Ni2CuIn (space group I4/mmm) by r2SCAN => density of states within about 0.2 eV of the Fermi level 0.351 states/eV per atom, mean Fermi velocity 6.828 10⁵ m/s, Drude plasma energy (mean over directions) 6.050 eV, Drude plasma energy (in the basal plane) 5.159 eV, Drude plasma energy (along c) 7.521 eV, resistivity times mean free path, ρλ (mean over directions) 10.08 10⁻¹⁶ Ω m²
Hg4ZnSe2Te3 (space group R3m, No. 160), (11-20)-plane biaxial strain: -1% by GAM => volume 34.9 Å³/atom
BaPbBO3Br (space group P3, No. 143), (0001)-plane biaxial strain: -1.2% by PBEsol => energy relative to the unstrained cell 1.652 meV/atom, mean in-plane stress, positive in tension -0.989 GPa
K3NaN4F2 (space group Cm) by PBEsol => volume 16.7 Å³/atom